First-principles data

amorphous SiO₂ with a methylated surface, used as a model of SiOCH, having 2.8 Si-CH₃ and 1.4 OH per square nanometer, reaction O-H* + Ru(EtCp)(dmpd) → O-Ru(EtCp)* + Hdmpd (Ru(EtCp)(dmpd) = (2,4-dimethylpentadienyl)(ethylcyclopentadienyl)ruthenium) at a full inhibitor layer of bis(dimethylamino)dimethylsilane (bound by SiMe2(NMe2)2 + H* → SiC4H12N* + C2H7N; 0.7 per nm²), 1.45 nm² slab cell, gas phase at 10 Pa by transition-state theory on ωB97M-V//r2SCAN+rVV10 (remark: not checked against measurements; one patch of a glass that a learned potential made; the slab may have a lower form; with estimated vibrations) → Arrhenius activation energy of desorption of the gaseous product (250 °C) 1.33 eV, log10 of the rate constant of desorption of the gaseous product in s⁻¹ (250 °C) 6.9
InGaZnO₄ (amorphous, 6.9 surface OH per nm²), C atom (in C6H17N2OZr; bonded to 3 H and N; one of 2 alike) of the adsorbed product of the step O-Zr(NEtMe)3* + H2O → O-Zr(NEtMe)2(OH)* + HNEtMe (earlier: Zr(NEtMe)4 binds at O-H and loses NEtMe as HNEtMe), surface coverage 0.86 nm⁻² by r2SCAN ΔSCF on r2SCAN+rVV10 geometries (remark: its lab check passed, but had no case like this; one small patch, and a learned potential made the glass; the surface is metastable, as it has a lower form; the product may have lower forms) → core-level C 1s binding energy (from the vacuum level of the adsorbate-free surface, calibrated to one measured line) 290.48 eV